{"compound": "a-InGaZnO (In:Ga:Zn = 2:3:1)", "system": "Ga atom (bonded to 4 O; to 5 O without the defect; 2.49 Å from the defect) at an O vacancy (charge 0; the missing O was bonded to 1 In and 2 Ga; nearest metals In at 1.4 Å, Ga at 2.0 Å, Ga at 2.5 Å, Zn at 3.5 Å and Ga at 3.5 Å)", "method": "r2SCAN", "remark": "such values missed their lab check; a learned potential made the glass", "nuclear quadrupole coupling constant C_Q of ⁷¹Ga [MHz]": -12.5, "electric field gradient asymmetry parameter": 0.86}
{"compound": "a-InGaZnO (In:Ga:Zn = 1:3:2)", "system": "Ga atom (bonded to 4 O; 3.74 Å from the defect) at an O vacancy holding one H (charge +1; as H on metal; the missing O was bonded to 2 Ga and 1 Zn; nearest metals Ga at 2.0 Å, Ga at 2.0 Å, Zn at 2.9 Å, Ga at 3.2 Å and Ga at 3.3 Å)", "method": "r2SCAN", "remark": "such values missed their lab check; a learned potential made the glass", "nuclear quadrupole coupling constant C_Q of ⁷¹Ga [MHz]": -8.1, "electric field gradient asymmetry parameter": 0.21}
{"compound": "non-crystalline InGaZnO₄", "system": "Ga atom (bonded to 5 O; 3.89 Å from the defect) at an O vacancy holding two H (charge 0; as two H on metals; the missing O was bonded to 3 In and 1 Zn; nearest metals Zn at 1.9 Å, In at 2.2 Å, In at 2.2 Å, In at 2.3 Å and Zn at 3.0 Å)", "method": "r2SCAN", "remark": "such values missed their lab check; a learned potential made the glass", "nuclear quadrupole coupling constant C_Q of ⁷¹Ga [MHz]": -9.0, "electric field gradient asymmetry parameter": 0.56}
{"compound": "amorphous Ga2O3", "system": "Ga atom (bonded to 4 O at 1.85 to 1.87 Å), defect-free, quenched sample 1", "method": "r2SCAN", "remark": "such values missed their lab check; a learned potential made the glass; the sign means little, as η is near 1", "nuclear quadrupole coupling constant C_Q of ⁷¹Ga [MHz]": 19.8, "electric field gradient asymmetry parameter": 0.92}